Crystal	System	Method	Remark	Core-level O 1s binding energy (from the vacuum level of the adsorbate-free surface, calibrated to one measured line) [eV]	Core-level O 1s binding-energy shift (relative to the substrate's own line) [eV]
α-cristobalite SiO2 (101) with silanol number αOH = 4.9 nm⁻² (single silanols)	surface O atom (bonded to Si, and to In of the adsorbate; 0.4 Å below the adsorbate-free surface's top heavy atom) beside the adsorbed product of the step In-O-H* + HfCl4 → In-O-HfCl3* + HCl (earlier: InMe3 binds at O-H and loses Me as CH4, then H2O replaces the grafted group's Me with OH, releasing CH4 (twice)), areal coverage of 0.61 per square nanometer	HSE06 ΔSCF on r2SCAN+rVV10 geometries	its lab check passed, but had no case like this; the product may have lower forms	536.56	-1.39